First-principles data

DFT-PBEsol run on NiCo2TiSi5 [P3m1], -0.8% uniaxial strain along [11-20] finished: density of states within about 0.2 eV of the Fermi energy = 0.439 states/eV per atom, energy difference ΔE with respect to the unstrained lattice = 0.492 meV per atom, longitudinal stress in uniaxial tension (+) or compression (−) = -1.526 GPa
DFT (r2SCAN) run on CuRuMg2 [P4/mmm], +2% biaxial strain in the (110) plane finished: density of states within about 0.2 eV of the Fermi energy = 0.445 states/eV per atom, average Fermi velocity = 4.633 10⁵ m/s, energy difference ΔE with respect to the unstrained lattice = 6.729 meV per atom, average in-plane stress (tensile positive) = 3.572 GPa
OFR2 run on Pt5ScAs [P4/mmm] finished: density of states within about 0.2 eV of the Fermi energy = 0.211 states/eV per atom
LDA (VWN) run on LiAu4 [Immm] finished: density of states within about 0.2 eV of the Fermi energy = 0.286 states/eV per atom
DFT-PBEsol run on Mo3Cr4Nb2 [P-3m1] finished: density of states within about 0.2 eV of the Fermi energy = 0.581 states/eV per atom
DFT-PBEsol run on Ag2Mo [Immm] finished: density of states within about 0.2 eV of the Fermi energy = 0.966 states/eV per atom, average Fermi velocity = 3.230 10⁵ m/s, spin polarisation of the electronic states near the Fermi level = 28.60 %, Hill-averaged shear modulus GH = 38.46 GPa, VRH-averaged elastic modulus E = 107.1 GPa, Poisson's ratio from the Hill-averaged bulk and shear moduli = 0.393
DFT (r2SCAN) run on B1-MoN [Fm-3m] finished: density of states within about 0.2 eV of the Fermi energy = 0.847 states/eV per atom, average Fermi velocity = 5.955 10⁵ m/s, energy relative to the P63/mmc phase = 420.8 meV per atom
DFT-PBEsol run on D022 Pd3Ta [I4/mmm], at 10 GPa finished: density of states within about 0.2 eV of the Fermi energy = 0.342 states/eV per atom, average Fermi velocity = 5.462 10⁵ m/s
DFT (LDA) run on MoNb3N4 [P-6m2] finished: density of states within about 0.2 eV of the Fermi energy = 0.269 states/eV per atom
DFT (LDA) run on CuSn6Sb2 [P-62m], on the lattice of CuIn6Sb2 (remark: doubtful) finished: density of states within about 0.2 eV of the Fermi energy = 0.429 states/eV per atom
DFT-PBEsol run on Al2Ni5Co [I4/mmm] finished: density of states within about 0.2 eV of the Fermi energy = 0.982 states/eV per atom, spin polarisation of the electronic states near the Fermi level = -60.38 %, maximum site-projected spin moment = 1.170 μ_B
DFT (r2SCAN) run on VO2(R), +3% uniaxial strain along [110], other dimensions held finished: density of states within about 0.2 eV of the Fermi energy = 0.476 states/eV per atom, spin polarisation of the electronic states near the Fermi level = 100 %, maximum site-projected spin moment = 1.187 μ_B, energy difference ΔE with respect to the unstrained lattice = 12.47 meV per atom, longitudinal stress in uniaxial tension (+) or compression (−) = 13.27 GPa
DFT (LDA) run on RuMn4Nb5 [P4/mmm], +3% biaxial strain in the (001) plane (remark: doubtful: the average over energy may be far from the value at the Fermi level itself, and can even change the other way) finished: density of states within about 0.2 eV of the Fermi energy = 0.672 states/eV per atom
r2SCAN+rVV10 run on CuRu2Co [P4/mmm] finished: density of states within about 0.2 eV of the Fermi energy = 1.182 states/eV per atom, average Fermi velocity = 3.318 10⁵ m/s, spin polarisation of the electronic states near the Fermi level = 14.57 %, maximum site-projected spin moment = 1.424 μ_B
hybrid DFT (HSE06) run on HgAsP [C2] finished: density of states within about 0.2 eV of the Fermi energy = 0.233 states/eV per atom
DFT (r2SCAN) run on YPt2B2C [I4/mmm] finished: density of states within about 0.2 eV of the Fermi energy = 0.337 states/eV per atom